First-principles data

Formula	Case	Method	Remark	Relaxation volume (charge +1, Fermi level at the valence band top) [Å³]	Relaxation volume (charge +1, Fermi level at the conduction band bottom) [Å³]	Slope of the formation energy with tensile biaxial strain in the (001) plane (charge +1, Fermi level at the valence band top, minimum over orientations) [meV/%]	Slope of the formation energy with tensile biaxial strain in the (001) plane (charge +1, Fermi level at the valence band top, maximum over orientations) [meV/%]	Slope of the formation energy with tensile strain under uniaxial stress along [110] (charge +1, Fermi level at the valence band top, minimum over orientations) [meV/%]	Slope of the formation energy with tensile strain under uniaxial stress along [110] (charge +1, Fermi level at the valence band top, maximum over orientations) [meV/%]
3C-carborundum	pair made of a vacancy on the C sublattice and a N atom occupying a C lattice site (VC–NC), in its lowest form at each charge	DFT (r2SCAN)	not checked against measurements	-4.7	-5.1	-31	329	-36	184